Calculated properties

According to r²SCAN, Pd-doped Σ13 (431)[-111] symmetric tilt grain boundary in fcc Cu (most stable site, solute coverage of 1 atom per 0.98 nm²) has a distance from the Pd solute to the nearest Cu atom of 2.55 Å, a q_Bader of the Pd solute of -0.31 e and a volume of the Voronoi polyhedron around the Pd solute of 14.3 Å^3.